When a neutral Va_Cl center in potassium hexachlorocadmate (K4CdCl6) (R-3c, #167) (periodic cell with 44 atoms) is calculated with r2SCAN, the largest shift of a host atom is 0.266 Å.